DFT results

| Formula | Symmetry | Case | Method | Remark | ⁶⁷Zn A-tensor principal value closest to zero [MHz] | ⁶⁷Zn HFC tensor eigenvalue of intermediate magnitude [MHz] | Largest-magnitude principal value of the ⁶⁷Zn hyperfine tensor [MHz] |
|---|---|---|---|---|---|---|---|
| rutile SnO2 | P42/mnm | Sb on Sn's site next to Zn on Sn's site, charge +1, spin 1, about C1 symmetry, nucleus: Zn with 5 O at 1.95 to 2.22 Å, part of the defect, 2.29 Å from the atom with the most spin | HSE06 | the isotropic part lacks core polarization | -5.39 | -6.16 | -6.58 |
| B4 zinc oxide | - | Na–S defect pair (NaZn–SO), charge 0, spin 1/2, about C3v symmetry, nucleus: Zn with 4 O at 1.98 Å, 3.15 Å from the atom with the most spin | HSE06 | this charge is never the stable one; the isotropic part lacks core polarization | -7.87 | -8.31 | -8.31 |